Simulation summary

With transition-state theory on PBEsol with r2SCAN+rVV10's prefactor, we obtain for a single Al adatom at a B step (with a triangular microfacet), with Ge in every second site of its edge, of Al(111) (remark: the same calculation in r2SCAN+rVV10 missed its lab check on barriers; the adatom is metastable, as it's lower once it enters or rearranges the surface; the added element's arrangement is assumed) a jump rate per path over the step edge to the lower terrace at 25 °C of 3.3e+10 s⁻¹ and a jump rate per path over the step edge to the lower terrace at 100 °C of 8.1e+10 s⁻¹. With LAK on r2SCAN geometries, we obtain for an In atom (bonded to 5 O; to 6 O without the defect; 2.54 Å from the defect) at interstitial H (charge -1; as a hydroxyl; nearest metals Ga at 2.3 Å, In at 2.5 Å, In at 2.5 Å, In at 2.8 Å and Ga at 3.1 Å) in amorphous oxide of In and Ga in the atomic ratio 1:2 (remark: such values missed their lab check, which had only other elements; a learned potential made the glass; metals trap two of the electrons, and in HSE06 such forms are almost never as stable as charge +1; includes a lasting rearrangement of the glass) a ¹¹⁵In quadrupole coupling C_Q (eQV_zz/h) of 217 MHz. Calculations on F diffusion in the Σ9 symmetric tilt grain boundary of fcc Ir with (114) boundary plane and [1-10] tilt axis with r2SCAN (remark: this method missed its lab check) yield a F_Ir–V_Ir pair migration barrier along [1-10] of 1.68 eV, a F_Ir–V_Ir pair migration barrier along [22-1] of 3.00 eV, an interstitial F migration energy along [1-10] of 0.29 eV and an interstitial F migration energy along [22-1] of 3.00 eV. With rev-vdW-DF2, we obtain for the surface reaction CH3CHCH2_ads → CH2CHCH2_ads + H_ads on single-crystal Rh(100) (remark: not checked against measurements) a reaction energy with each species adsorbed separately of -0.42 eV. Calculations on TS1 for W–O cleavage by NH3 in the WO3 cluster model WO2(OH)-OWO2OH in aqueous solution (3 further explicit waters, etchant at 1 mol/L, a path on which the metal first binds the new group; at this point: W-N forms) with ωB97M-V/SMD//B3LYP-D4 yield a Wiberg index of the scissile W–O bond to the leaving group of 0.90, an IAO net charge q(W) of the central atom of 2.09 e, a partial charge on the leaving oxygen from intrinsic atomic orbital analysis of -0.83 e and a W-N WBO (bond being formed) of 0.09. Calculations on vacancy-mediated Cr diffusion in nickel monoaluminide in Pm-3m, No. 221 (substituting for Ni, as a complex with a vacant Ni site) with r2SCAN yield a Bader charge on Cr in the most stable configuration of -0.27 e, a Cr magnetic moment in the lowest-energy configuration of 2.94 μ_B, a ΔV_rel (ground state) of 2.4 Å^3, a shortest Cr-Al distance in the lowest-energy state of 2.56 Å and a shortest Cr-Ni distance in the lowest-energy state of 2.80 Å. Calculations on the band of the Ge-O stretch of OH bonded to Ge (3 modes per cell) at the reacting site before the step O-H* + Hf(NEtMe)4 → O-Hf(NEtMe)3* + HNEtMe on (2×1)-reconstructed Ge(100) surface with each dimer capped by one OH and one H and all OH on the same side of the row (computational cell 1.3 nm² in area) with rev-vdW-DF2 (remark: not checked against measurements) yield an out-of-plane IR intensity per cell of 68 km/mol. Calculations on an In atom (bonded to 6 O; to 5 O without the defect; 2.86 Å from the defect) at interstitial H (charge +1; as a hydroxyl; nearest metals Ga at 2.4 Å, Ga at 2.6 Å, Ga at 2.7 Å, In at 2.8 Å and In at 2.9 Å) in amorphous oxide of In and Ga in the atomic ratio 1:5 with r2SCAN (remark: such values missed their lab check, which had only other elements; a learned potential made the glass; the sign means little, as η is near 1) yield a ¹¹⁵In quadrupole coupling C_Q (eQV_zz/h) of -168 MHz and an electric field gradient asymmetry parameter of 0.95. Calculations on the reaction Si-CH3 + H2S → Si-SH + CH4 of one molecule with one Si-CH3 bond in porous organosilicate glass (SiCOH) with a CH3:Si ratio of 2:3 (Si27C18O45H54 model) (at one 1.84 Å bond picked as typical, with the attacked Si bonded to O at 1.62, O at 1.62, O at 1.64 and C at 1.84 Å, and the leaving C to H at 1.09, H at 1.09, H at 1.09 and Si at 1.84 Å at angles of 111°, 111° and 111° to the bond, with the molecule beside it, before it reacts) with r2SCAN+rVV10 (remark: the glass is a bond-switching model) yield a Bader charge on the attacked Si atom of 3.16 e, a q_Bader(leaving C) of -0.78 e, a q_Bader(S of the molecule) of 0.00 e and a q_Bader(transferred H) of 0.00 e. Calculations on an antipolar o-Hf0.5Zr0.5O2 (100) film (Pbca, freestanding, 6 cation layers thick) (indices based on a 10.0 × 5.2 × 5.1 Å unit cell, layered Hf/Zr ordering, 2 adsorbed HF per face, 27 Å² surface cell) with r2SCAN on r2SCAN+rVV10 geometries (remark: not checked against measurements; sensitive to the arrangement of H) yield an absolute vacuum-level difference between the two surfaces of 0.00 eV. With optB88-vdW//rev-vdW-DF2, we obtain for the reaction AlH3(N(CH3)3)* → AlH2(N(CH3)3)* + H* on Al/Co-terminated CoAl(110) precovered with 3.3 CH2CHCH2 per nm² (slab area 0.91 × 10⁻¹⁴ cm² per cell) (remark: the same calculation in rev-vdW-DF2 missed its lab check on clean surfaces' barriers) a reaction barrier measured from the adsorbed reactant of 0.28 eV, an ETS relative to the gas-phase reactant of -2.38 eV and a difference in gas-referenced transition-state energy between the covered and clean surfaces (covered − clean) of 0.86 eV. With r2SCAN ΔSCF on r2SCAN+rVV10 geometries, we obtain for a surface O atom (bonded to Ga, and to Si of the adsorbate; level with the adsorbate-free surface's top heavy atom) beside the adsorbed product of the step O-H* + SiH3(NiPr2) → O-SiH3* + HNiPr2 on OH-terminated GaN(0001) with H2O replacing OH on one in four of the top Ga atoms (adsorption density 0.95 nm⁻²) (remark: its lab check passed, but had no case like this; the slab has an unscreened polarization field; the surface is metastable, as it has a lower form; the slab's own field lowers the top's lines by roughly 0.2 eV against the substrate's; the product may have lower forms) a BE(O 1s) relative to E_vac of the surface prior to adsorption (single-line experimental calibration) of 535.61 eV.